{"compound": "Sn7GeO16", "space_group": "Immm", "system": "Al on Ge's site", "method": "r2SCAN, against HSE06's band edges", "defect acceptor level above the valence band edge [eV]": 0.91, "deepest defect energy level (above the VBM or below the CBM, whichever is closer) [eV]": 0.91}
{"compound": "LaAgO2", "space_group": "R-3m", "method": "r2SCANh", "formation energy from the elements [eV atom⁻¹]": -2.39}
{"compound": "Ta3Zn2N", "space_group": "P4132", "method": "r2SCAN meta-GGA", "lowest antisite pair formation energy [eV]": 3.11}
{"compound": "Cu16Cd8Sn7SiTe32", "space_group": "I-42m", "method": "r2SCAN+rVV10", "calculated energy gap [eV]": 0.22}
{"compound": "CdAl4Sb4S", "space_group": "R3m", "system": "(11-20) face", "method": "band alignment in G0W0 (on r2SCAN's bands)", "E_vac − E_VBM at the G0W0 level [eV]": 5.75, "G0W0 electron affinity of the most stable surface [eV]": 4.19}
{"compound": "CaLaScSi2", "space_group": "P4/mbm", "method": "r2SCAN meta-GGA", "magnetization M [μB per atom]": 0.00}
{"compound": "CaMn4O8", "space_group": "P21/c", "method": "r2SCAN meta-GGA", "largest atomic magnetic moment [Bohr magnetons]": 3.15, "magnetic polarization J [T]": 0.00, "lowest energy among non-FM spin configurations, referenced to FM [meV per magnetic atom]": -33}
{"compound": "Nb2BC", "space_group": "Cmcm", "method": "r2SCAN+rVV10", "bulk modulus K [GPa]": 277}
{"compound": "Co5Ga", "space_group": "C2/m", "system": "interstitial F atom", "method": "r2SCAN meta-GGA", "F binding energy (one added atom) [eV]": -0.39, "effective volume of one added fluorine atom [Å³]": 13.7, "Δμ_tot of the cell upon incorporation of a single F atom [Bohr magnetons]": 0.46}
{"compound": "Cu2InBSe4", "space_group": "I-42m", "method": "HSE06 hybrid DFT", "calculated energy gap [eV]": 0.83}
{"compound": "NaGe2N3", "space_group": "Cmc21", "method": "derived from HSE06, and from the study of self-trapping (r2SCAN, with the carrier's self-interaction removed), with any spin-orbit correction", "calculated E_g (incl. any SOC shift) − STH level depth [eV]": 2.84}
{"compound": "LiNb2O5", "space_group": "Cmcm", "system": "(110) face", "method": "r2SCAN meta-GGA", "surface energy per unit area [J/m^2]": 0.84}
{"compound": "Gd4Mo4O11", "space_group": "Pbam", "method": "r2SCAN+U", "magnetization M [μB per atom]": 0.00}
{"compound": "Al48TiGe11O96", "space_group": "C2/m", "method": "HSE06 hybrid DFT", "calculated E_gap with SO coupling [eV]": 4.67}
{"compound": "ordered Hf0.5Zr0.5N", "space_group": "P4/mmm", "system": "(110) face", "method": "r2SCAN meta-GGA", "surface energy per unit area [J/m^2]": 1.63}
{"compound": "LiCuGa2Te4", "space_group": "I-4", "method": "HSE06 hybrid DFT", "calculated energy gap [eV]": 1.81}